Q: What does r2SCAN+rVV10 on r2SCAN geometries give for the recoil ejection of SiH3 from the surface of Si(111), with one H on each top Si atom, then modified (added H: 6.9 per nm²) (kick along the outward normal to the group SiH3 as a whole, which has 1 Si-Si bond to the surface and whose Si lies 0.68 Å below the highest atom, 1.15 nm² cell at 0 K) (remark: the same calculation in r2SCAN missed its lab check on differences between elements' cohesive energies)?
A: The frozen-atom removal energy (to take neutral SiH3 far away with every atom frozen) is 3.03 eV.

Task: estimate the r2SCAN result for the recoil ejection of F from the surface of initially bare α-quartz SiO2(0001), closed by siloxane bridges, then modified (added HF: 0.7 per nm²) (kick along the outward normal to the F atom, which has 1 F-Si bond to the surface and is outermost, 1.44 nm² cell at 0 K) (remark: not checked against measurements).
Answer: frozen-atom removal energy (to take neutral F far away with every atom frozen) 7.05 eV

Q: What does r2SCAN give for the recoil ejection of NH from the surface of β-Si3N4(0001) with 6.0 F and 6.0 NH per nm² (kick along the outward normal to the group NH as a whole, which has 2 N-Si bonds to the surface and whose N lies 1.32 Å below the highest atom, 1.50 nm² cell at 0 K) (remark: not checked against measurements)?
A: The frozen-atom removal energy (to take neutral NH far away with every atom frozen) is 7.62 eV.

Q: What does r2SCAN give for the recoil ejection of SiCl3 from the surface of (100) face of Si0.5Ge0.5, 2×1 reconstructed and covered with one hydrogen per dimer atom, after gaining 3.3 HCl units per square nanometer (kick along the outward normal to the group SiCl3 as a whole, which has 1 Si-Ge bond to the surface and whose Si lies 1.19 Å below the highest atom, 1.22 nm² cell at 0 K) (remark: not checked against measurements)?
A: The frozen-atom removal energy (to take neutral SiCl3 far away with every atom frozen) is 2.74 eV.